{"compound": "AgCu4", "space_group": "C2/m", "system": "+1% biaxial strain in the (100) plane", "method": "r2SCAN", "unit-cell parameter a [Å]": 8.872, "length of lattice vector b [Å]": 2.707, "lattice constant c [Å]": 6.499, "mass per unit volume [g/cm³]": 9.428, "nearest-neighbor distance averaged over all atoms [Å]": 2.521, "distance from silver to the closest atom in its first coordination shell [Å]": 2.661}
{"compound": "Pt3In3Sn2", "space_group": "Pmm2", "method": "PBE", "remark": "doubtful: the k-mesh, or the interpolation on it, may be too coarse", "unit-cell parameter a [Å]": 3.026, "length of lattice vector b [Å]": 8.622, "lattice constant c [Å]": 7.089, "mass per unit volume [g/cm³]": 10.48, "nearest-neighbor distance averaged over all atoms [Å]": 2.795, "distance from indium to the closest atom in its first coordination shell [Å]": 2.773}
{"compound": "BaFe2PAs", "space_group": "I4mm", "system": "+1.5% biaxial strain in the (110) plane", "method": "PBEsol", "unit-cell parameter a [Å]": 3.846, "lattice constant c [Å]": 12.45, "mass per unit volume [g/cm³]": 6.403, "nearest-neighbor distance averaged over all atoms [Å]": 2.434, "distance from barium to the closest atom in its first coordination shell [Å]": 3.321, "largest Ba–ligand distance in the first coordination shell [Å]": 4.276}
{"compound": "Co2Ni5", "space_group": "Immm", "system": "+1% uniaxial strain along [100]", "method": "PBEsol", "unit-cell parameter a [Å]": 2.465, "length of lattice vector b [Å]": 3.446, "lattice constant c [Å]": 17.15, "mass per unit volume [g/cm³]": 9.377, "nearest-neighbor distance averaged over all atoms [Å]": 2.438, "distance from nickel to the closest atom in its first coordination shell [Å]": 2.429}